Simulation summary

crystal; space group; case; theory; calculated energy band gap [eV]; measured
Rh4CuZnGa2; P4/mmm; P4/mmm order with 67% unlike pairs; r2SCAN meta-GGA; 0.00; -
Ba4PBiO; I4mm; -; ωB97X; 5.29; -
HfZr7; Immm, orthorhombic; +2.4% equibiaxial strain in (100); WC; 0.00; -
TiFe2CoNi; P4mm; on the lattice of MnFe2CoNi; HSE06 hybrid DFT; 0.00; -
Fe3AlInSi3; P-1, triclinic; -; HSE06 hybrid DFT; 0.87; -
Mg4Pt2PdIn; R-3m; -; GGA-PBEsol; 0.00; -
InAlB2N4; P3m1, trigonal; -; HSE06 hybrid DFT; 2.02; -
Ba2SbTaO6; C2/m, monoclinic; -; B3LYP; 3.13; -
hafnia; P42/nmc, tetragonal; under uniaxial strain of -1.6% in the [110] direction; GGA-PBEsol; 4.54; unstrained HfO2 (monoclinic, P21/c): band gap 5.7 eV
Fe3RhPt2; P3m1; on the lattice of Ru3RhPt2; GGA-PBEsol; 0.00; -
ZnAl2SiN4; I-42m, tetragonal; -; GGA-PBEsol; 3.21; -
Zr3HfCN3; P4/mmm, tetragonal; -; HSE06 hybrid DFT; 0.00; -
NaAu3ZrTe4; P-42m, tetragonal; -1.2% equibiaxial strain in (100); HSE06 hybrid DFT; 1.35; -
Ge3Si3N8; R3, rhombohedral; under uniaxial strain of -1.5% in the [0001] direction; LC-ωPBE; 10.62; -
CdHg3Zn3Te7; R3m, rhombohedral; +2.4% equibiaxial strain in (0001); HSE06 hybrid DFT; 0.73; -
CsCl-type CoSi; Pm-3m; +1% uniaxial strain along [111]; GGA-PBEsol; 0.00; -
RuCoCu2Al6; P3m1, trigonal; -; LAK; 0.00; -
Ge7C; Pmm2, orthorhombic; +1% equibiaxial strain in (010); GGA-PBEsol; 0.00; -
Y2ScGaN4; Cmmm, orthorhombic; constrained to the Y2ScInN4 lattice; HSE06 hybrid DFT; 1.67; -
In3Ga2P2Sb3; C2, monoclinic; -; GW (G₀W₀@HSE06); 0.98; -
Ti4InN2S; P-6m2, hexagonal; -2.4% equibiaxial strain in (11-20); HSEsol; 0.00; -
In7P4As3; R3m, rhombohedral; 14% unlike-species pairs, R3m ordering; GW (G₀W₀@r2SCAN); 0.72; -
Mg2SnZnO4; P2/m, monoclinic; under 8 GPa pressure; M06-SX; 1.12; -
W2Ti3Hf2N7; R3m, rhombohedral; -; r2SCAN meta-GGA; 0.00; -